First-principles data

[MACE-MPA-0+D3(BJ) (machine-learned potential)] LaAgTi₂O₆ (P4/mmm), (001) biaxial strain, ε∥ = +3.6%, ε⊥ = 0: energy relative to the unstrained structure = 38.61 meV atom⁻¹, ⟨σ∥⟩ (tension positive) = 13.18 GPa
[RPBE] Ba2HfTe4 (I4/mmm): Voigt–Reuss–Hill shear modulus = 15.81 GPa, isotropic Young's modulus in the Voigt–Reuss–Hill (VRH) scheme = 41.72 GPa, elastic constant C11 = 74.78 GPa, elastic constant C12 = 19.15 GPa, elastic constant C13 = 22.61 GPa, elastic constant C33 = 67.62 GPa
[PBE] GaB₃SbAs₃ (Ima2), Cm configuration, 42% heteroatomic pairs (remark: doubtful: it includes the strain energy of another functional's geometry): total energy with respect to the R3m-ordered phase = 9.447 meV atom⁻¹
[MACE-MPA-0 (machine-learned potential)] CaPbO₂ (Pmma): bulk modulus B0 = 47 GPa